Calculated properties

compound  symmetry  theory  n-type doping limit below the conduction band minimum [eV]  EF − EV at the p-type doping limit [eV]  larger of the n-type and p-type doping limits [eV]
AgIn3Sb2Te2  P-4m2  the study of doping limits (r2SCAN, against HSE06's band edges)  -0.48  0.20  0.20